Computed values

When K2ZnBr4 (P21/m) is calculated with NEVPT2, the energy of Co²⁺'s ⁴T1(F) band is 0.726 eV and the energy of Co²⁺'s ⁴T1(P) band is 2.31 eV.
We ran NEVPT2 on ordered Cd0.8Zn0.2S (#160) and found that its energy of Co²⁺'s ⁴T1(F) band is 0.682 eV and its energy of Co²⁺'s ⁴T1(P) band is 2.27 eV.